Simulation summary

formula & space group & system & theory & result \\
\hline
MgVF5 & C2/c & - & DFT-HSE06 & calculated band gap 3.5 eV \\
C12A7 electride (Ca$_{6}$Al$_{7}$O$_{16}$) & - & - & DFT-r2SCAN & free path beyond which half of the heat is carried at 300 K by the Boltzmann equation in r2SCAN 82.2 nm; share of the heat-carrying phonons' scattering that is by four-phonon collisions at 300 K by the Boltzmann equation in r2SCAN 3.2 % \\
Ge2SeS & P21/m & (10-2) surface & DFT-r2SCAN & surface energy 0.1 J/m² \\
orthorhombic Cu$_{8}$SiS$_{6}$ & - & - & DFT-r2SCAN & electronic permittivity by r2SCAN 9.47 \\
SrGaAsO & P63mc & - & Boltzmann equation in r2SCAN & share of the lattice thermal conductivity that is tunnelling between modes at 300 K by the Boltzmann equation in r2SCAN 0.66 %; ratio of the best direction's lattice thermal conductivity to the worst's at 300 K by the Boltzmann equation in r2SCAN 2.17; lattice thermal conductivity in r2SCAN at 300 K in the worst direction 4.92 W/(m K); mean width of the phonons, as a share of their frequency, at 300 K by the Boltzmann equation in r2SCAN 0.91 %; mean lattice thermal conductivity at 300 K by the Boltzmann equation in r2SCAN 8.75 W/(m K) \\
Mg$_{3}$Pd & No. 194 & - & DFT-r2SCAN & ratio of the second-greatest to the greatest of the three principal plasma energies 1; share of sunlight that a flat surface absorbs 23 %; transmittance of daylight through a film 10 nm thick 38 %; plasmonic quality −ε1/ε2 at 633 nm 1.04; reflectance at 633 nm 69 %; contrast of the reflectance between polarisations at 633 nm 0 points \\
LiMg$_{2}$GaSe$_{4}$ & No. 121 & - & r2SCAN+rVV10 & density 3.72 g/cm³; energy above competing phases 20 meV/atom; cohesive energy 3.62 eV/atom \\
BaCa$_{2}$MgSi$_{2}$O$_{8}$ & No. 147 & - & DFT-r2SCAN & density 4.08 g/cm³; energy above competing phases -8 meV/atom; cohesive energy 6.12 eV/atom \\